compound & symmetry & case & theory & remark & result \\
\hline
amorphous multicomponent oxide with In, Ga and Zn cations in a mole ratio of 1:4:1 & - & O atom (bonded to 3 Ga; 3.57 Å from the defect) at interstitial H (charge -1; as H on metal; nearest metals Ga at 1.7 Å, Zn at 1.8 Å, Ga at 2.8 Å, Ga at 3.0 Å and Ga at 3.1 Å) & DFT-r2SCAN & not checked against measurements; a learned potential made the glass; usually not the lowest form at this charge; without the cell's charged background, about 0.2 eV higher per unit of positive charge; with the core hole its sign may differ & initial-state ΔBE(O 1s) vs. the O mean in the defect-free film 0.13 eV; ΔE$_B$(O 1s, initial state) with respect to the same site in the defect-free cell -0.35 eV \\
(101) surface of α-cristobalite SiO$_2$ with 4.9 Q³ silanols/nm² & - & band of the Al-O stretch of O bonded to Al and Hf (mixed with the Hf-O stretch of OH bonded to Hf; one mode per cell) at the reacting site after the step Hf-O-H* + AlMe3 → Hf-O-AlMe2* + CH4 (earlier: HfCl4 binds at O-H and loses Cl as HCl, then H2O replaces the grafted group's Cl with OH, releasing HCl (three times)), 1.6 nm² cell & rev-vdW-DF2 & the product may have lower forms & mean internuclear distance r of the bonds taking part in the stretch 1.819 angstrom \\
wurtzite ZnO & P6$_3$mc & pair made of nitrogen replacing oxygen and sulfur replacing oxygen ($\mathrm{N_{O}}$–$\mathrm{S_{O}}$), charge +2, C1 symmetry, local vibrational mode: the 2nd highest of 4, shared by the defect's S and N, in a phonon gap & HSE06 at r2SCAN's lattice & its lab check passed, but had no case like this & ω$_{harm}$ 373 cm-1 \\
Pt(111)/wz-Al$_{0.67}$Sc$_{0.33}$N(0001)/Pt(111) heterostructure under short-circuit conditions & - & 8 cation planes thick, ordered alloy with zigzag chains of the rarer cation, fcc Pt strained to fit the film, single domain, with 1/3 F added for each outermost cation at its top interface, polarized away from the top interface, planes counted from the interface that the polarization points away from & r2SCAN+rVV10 & not checked against measurements; an interface reacted & out-of-plane polar cation–anion displacement δ$_z$ in cation plane 7 0.51 angstrom; out-of-plane polar cation–anion displacement δ$_z$ in cation plane 8 0.56 angstrom \\
interstitial H in amorphous In-Zn oxide (In:Zn = 1:5) & - & Fermi level at the conduction band minimum, against ½H2 & DFT-HSE06 & a learned potential made the glass; not checked against measurements; some of its traps are shallow in r2SCAN, and may ionise in a larger cell & standard deviation of the defect formation energy across sites (q = -1) 0.35 eV \\
amorphous indium-zinc oxide (1:2 In:Zn) & - & O atom (bonded to 1 In and 3 Zn; 3.45 Å from the defect) at interstitial H (charge -1; as a hydroxyl; nearest metals Zn at 2.4 Å, Zn at 2.4 Å, Zn at 2.4 Å, Zn at 2.4 Å and In at 2.5 Å) & LAK on r2SCAN geometries & such values missed their lab check; a learned potential made the glass; it may ionize in a larger cell; metals trap two of the electrons, and in HSE06 such forms are almost never as stable as charge +1 & oxygen-17 quadrupolar coupling C_Q -3.66 MHz \\
amorphous gallium-zinc oxide (1:1 Ga:Zn) & - & Ga atom (bonded to 4 O at 1.81 to 1.88 Å) (the higher in coupling of 2 such), defect-free, quenched sample 7 & HSE06 on r2SCAN geometries & such values missed their lab check; a learned potential made the glass & ⁷¹Ga quadrupolar coupling constant C_Q 17.0 MHz \\
4H-SiC & - & pair made of antisite silicon on the carbon sublattice and oxygen at an interstitial site ($\mathrm{Si_{C}}$–$\mathrm{O_{i}}$), in its lowest form at each charge & DFT-r2SCAN & not checked against measurements & min eig(P$_{ij}$), elastic dipole tensor, q = -2, E$_F$ − E$_{VBM}$ = 0 (positive for expansion) 29.9 eV; elastic dipole P$_{mid}$ (intermediate eigenvalue, positive for outward expansion of the crystal), charge -2, E$_F$ = VBM 30.3 eV; maximum eigenvalue of the elastic dipole tensor P$_{ij}$ for q = -2 and E$_F$ = E$_{VBM}$ (positive = expansive) 45.0 eV \\